Crystal & Space group & System & Theory & Remark & Result \\
\hline
titanium monosilicide & No. 62 & interstitial vanadium & r2SCAN & - & Bader charge on V 0.14 e; magnetic moment on the V atom 0 μB; trace of the relaxation volume tensor 18.8 Å^3; minimum V-Ti distance 1.87 Å; minimum V-Si distance 2.21 Å \\
V on W's site in amorphous W39Si23N38 & - & mean over sites & r2SCAN & a learned potential made the glass & Bader charge of V 1.19 e; atomic volume of V from Bader analysis 10.4 Å^3; local magnetic moment of V 0.8 μB; shortest interatomic distance from V 1.99 Å \\
titanium mononitride & No. 225 & interstitial vanadium & r2SCAN & - & Bader charge on V 0.94 e; magnetic moment on the V atom 0 μB; trace of the relaxation volume tensor 19.4 Å^3; minimum V-N distance 1.88 Å; minimum V-Ti distance 1.94 Å \\